Computed values

When a C atom (in C7H9MgO3; bonded to O and 3 C) of the adsorbed product of the step O-Mg(EtCp)* + O3 → O-Mg(EtCpO3)* (earlier: Mg(EtCp)2 binds at O-H and loses EtCp as EtCpH) on α-cristobalite SiO₂(101) surface with 4.9 single silanol groups per nm² (coverage 0.61 per nm²) is calculated with r2SCAN ΔSCF on r2SCAN+rVV10 geometries (remark: its lab check passed, but had no case like this; the product may have lower forms), the C 1s core ionization energy (relative to the vacuum level of the surface with no adsorbate, calibrated using one experimental peak) is 291.24 eV.
We ran HSE06 ΔSCF on r2SCAN+rVV10 geometries on a C atom (bonded to 2 H, and to O and Hf of the surface) of intact adsorbed CH2 on hydroxylated monoclinic HfO2(-111), with 2.3 terminal OH and 2.3 bridging OH per nm² (coverage 0.76 per nm²) (remark: its lab check passed, but had no case like this; at best metastable, as a reacted form is lower; a bond of the surface opens) and found that its C 1s core ionization energy (relative to the vacuum level of the surface with no adsorbate, calibrated using one experimental peak) is 289.34 eV.